[HSE06 on r2SCAN geometries] amorphous ternary oxide containing indium and gallium in a mole ratio of 1 to 2, O atom (bonded to 2 In and 2 Ga; to 2 In and 1 Ga without the defect; 3.99 Å from the defect) at an O vacancy holding two H (charge +2; as one H on metal and a hydroxyl; the missing O was bonded to 1 In and 2 Ga; nearest metals Ga at 1.8 Å, In at 2.1 Å, Ga at 2.2 Å, In at 3.3 Å and Ga at 3.6 Å) (remark: such values missed their lab check; a learned potential made the glass; the structure isn't a minimum in HSE06): NQCC C_Q for ¹⁷O = 3.30 MHz
[harmonic transition-state theory on optB88-vdW//rev-vdW-DF2] the reaction CO2* → CO* + O* on Si-terminated NbSi2(10-12) (remark: the same calculation in rev-vdW-DF2 missed its lab check on barriers; the surface itself rearranges): log₁₀ of the forward rate constant k_f (s⁻¹) at 200 °C = 10.8, log₁₀ of the forward rate constant k_f (s⁻¹) at 300 °C = 11.1, log₁₀ of the forward rate constant k_f (s⁻¹) at 400 °C = 11.4, log10 of the reverse rate constant in s⁻¹ at 300 °C, per site at unit coverages = -3.3
[ωB97X-D3(BJ)] exchange of ligands between MoOF4(g) and SiH3N(CH3)2(g) producing MoO(N(CH3)2)F3(g) and SiH3F(g): change in entropy from reactants to products at 298 K and 1 bar = -1.4 J/(mol K), ΔZPVE from reactants to products = -0.8 kJ/mol
[r2SCAN+rVV10] O(2×2)/Ru(0001) surface with hcp-site O at 1/4 ML coverage, surface Ru atom (bonded to H and 9 Ru, and to C of the adsorbate; 1.2 Å below the adsorbate-free surface's top heavy atom) beside intact adsorbed Pt(MeCp)Me3, coverage 0.99 × 10¹⁴ cm⁻² (remark: partly dissociated, with a bond stretched by over 18%): bonded Ru–H distance = 1.91 Å, d_min(Ru–Ru) = 2.57 Å, maximum Ru–Ru bond length = 2.72 Å, surface–adsorbate Ru–C bond length = 2.47 Å
[r2SCAN-D4//ωB97X-D3(BJ)] the gas-phase dissociative electron attachment e⁻ + IrCp(CO)(N2) → Ir(CO)(N2)⁻ + Cp (remark: not checked against measurements): 0 K thermochemical threshold energy = 1.61 eV
[DFT-LDA] vacancy-compensated Ca-doped Pca2₁ Hf0.5Zr0.5O2, Ca on 3.12% of cation sites and vacancies on 1.56% of O sites, Zr16Hf15CaO63 SQS (one configuration), (111) film, in-plane strain +2% biaxial, single domain, long axis labelled 1, polarization axis labelled 3 with its sense taken from the fluorite parent (remark: not checked against measurements): stiffness matrix element C11 = 325 GPa, stiffness matrix element C22 = 382 GPa, stiffness matrix element C33 = 381 GPa, stiffness matrix element C23 = 127 GPa, stiffness matrix element C13 = 108 GPa, stiffness matrix element C12 = 138 GPa
[RPBE on r2SCAN geometries] MoSi2 (space group I4/mmm), Ni migration by the interstitial mechanism (remark: not checked against measurements; may not be converged with the cell's size): dissolution energy of Ni at the rate-limiting saddle point (reference: bulk nickel) = 5.11 eV
[PBE0-D3(BJ)] gaseous [SbI3]2: shortest Sb–I bond distance between the central atom and a ligand = 2.724 Å, longest Sb–I coordination distance at the Sb center = 2.756 Å, IAO partial charge of the central Sb atom = 0.59 e, QTAIM charge on the central Sb = 1.02 e, central atom–central atom distance = 4.258 Å